When an O vacancy in the interfacial region between Al2O3 and the As-terminated In0.5Ga0.5As(001) substrate (1.8 Å into the amorphous Al2O3 from interface 1, the upper As-terminated (001) face of In0.5Ga0.5As against Al2O3, total charge +2, reaction: H in the O vacancy + H on a nearby anion → the vacancy + H2) is calculated with r2SCAN + transition-state theory with a kT/h prefactor (remark: one path at one site in one model; the H2 is bound to the site; the reactants have a lower arrangement; not checked against measurements), the log10(kf/s⁻¹) with zero-point energy correction at 125 °C is 7.3 and the log10(kf/s⁻¹) with zero-point energy correction at 400 °C is 9.8. We ran LAK on r2SCAN geometries on an O atom (bonded to 2 In and 1 Ga; 3.06 Å from the defect) at interstitial H (charge -1; as H on metal; nearest metals Zn at 1.7 Å, In at 1.8 Å, Ga at 2.8 Å, Ga at 2.9 Å and Ga at 3.4 Å) in non-crystalline In–Ga–Zn oxide with [In]:[Ga]:[Zn] = 1:4:1 (remark: such values missed their lab check; a learned potential made the glass; usually not the lowest form at this charge) and found that its C_Q (e²qQ/h) of ¹⁷O is 5.52 MHz. When CH3C(C)NC* on Al/Co-terminated CoAl(110) precovered with 3.3 AlCl/nm² (supercell area of 0.91 nm²) is calculated with r2SCAN+rVV10//rev-vdW-DF2 (remark: the same calculation in rev-vdW-DF2 missed its lab check on clean surfaces; the energy of spin polarization is rev-vdW-DF2's; the program warned about an electronic state; the slab's lower magnetic state isn't used), the weakening of adsorption relative to the clean surface (positive if weaker) is -0.30 eV. We ran rev-vdW-DF2 on r2SCAN+rVV10 geometries on one N atom on free-standing graphene with a divacancy whose 4 rim atoms each carry one H (remark: barely checked against measurements; a lower state that displaces an atom of the sheet isn't counted) and found that its binding energy Eb at the lowest-energy site (with respect to the isolated atom, positive for binding) is 1.91 eV, its E_ads(½ N2) at the deepest site is 3.21 eV and its lowest-energy-site energy relative to adsorption on the pristine layer is -1.13 eV. We ran r2SCAN+rVV10 on a shorted FeCAP made of (001)-oriented Pca21 Hf0.5Zr0.5O2 and W(110) electrodes (8 cation planes thick, ordered alloy, bcc W strained to fit the film, abrupt single-domain model, polarization counted from cubic fluorite, polarized from bottom to top, with one O moved from the film's outermost layer into the electrode at the bottom interface, one per 79 Å², neutral cell) (remark: not checked against measurements) and found that its net electrons gained by the bottom electrode's host atoms from the defect (QTAIM) is -0.18 and its penetration of the moved O beyond the electrode's first metal layer is 0.65 Å. We ran r2SCAN on r2SCAN+rVV10 geometries on a surface O atom (bonded to Si, and to Fe of the adsorbate; 0.3 Å below the adsorbate-free surface's top heavy atom) beside the adsorbed product of the step O-Fe(C5H5)* + H2O → O-Fe(OH)* + CpH (earlier: FeCp2 binds at O-H and loses Cp as CpH) on α-cristobalite SiO2(101) with 4.9 single silanols per nm² (coverage 0.61 per nm²) (remark: the product may have lower forms; less sure, as electrons probably drifted into a level that the hole pulls down) and found that its Q_Bader of O (final state, incl. core-hole charge) is -0.84 e. When the reaction O-H* + O-In(OH)2* → (O)2In(OH)* + H2O (condensation; following O-H* + InMe3 → O-InMe2* + CH4 and then O-InMe2* + H2O → O-InMe(OH)* + CH4 and then O-InMe(OH)* + H2O → O-In(OH)2* + CH4; the grafted In is bonded to one O and two OH of the surface) on hydroxylated α-Al2O3(0001), with 15.3 bridging OH per nm² (1.37 nm² cell) is calculated with r2SCAN+rVV10, the E_HOMO (slab, vs. vacuum, after reaction, any gas product removed) is -5.69 eV, the lowest unoccupied orbital energy of the slab on the vacuum scale after the step, once any gaseous product has left is -1.87 eV and the μ_after − μ_before for the surface in this step (per cell, outward component, without any gaseous product) is 0.04 e Å. We ran optB88-vdW//rev-vdW-DF2 on the reaction SiN(CH3)2* → N(CH3)2* + Si* on Ru/Si-terminated CsCl-type RuSi(110) precovered with 6.2 C per nm² (supercell area of 0.97 nm²) (remark: the same calculation in rev-vdW-DF2 missed its lab check on clean surfaces' barriers; the surface itself rearranges; the saddle has no imaginary mode on a rigid slab; the layer rearranges into a higher form than its reference, and a lower one may exist; may include a further rebuilding of the surface; the barrier may be too low, as DFT didn't follow the whole path; the saddle is mainly another motion than the bond's breaking) and found that its activation barrier for the back reaction starting from separately adsorbed products is 1.58 eV.